Computed values

Cu(111) with 1/4 ML of substitutional Mo in the topmost layer | DFT-PBEsol (remark: the added element's arrangement is assumed) | mean d-band energy of surface-layer Cu relative to the Fermi energy: -2.92 eV | mean d-band energy of surface-layer Mo relative to the Fermi energy: -0.54 eV